Pca2_1 ZrO2 (111) slab in vacuum (8 cation layers), polar axis c, with 4 H2O taken up on each face and 1 × (H⁺ taken off on the positive face and H⁺ added on the negative face) per 46 Å² cell by r2SCAN+rVV10 (remark: not checked against measurements) => average bond length d_avg in cation layer 7 counted from the face on the positive side of the polarization 2.147 angstrom, average bond length d_avg in cation layer 8 counted from the face on the positive side of the polarization 2.148 angstrom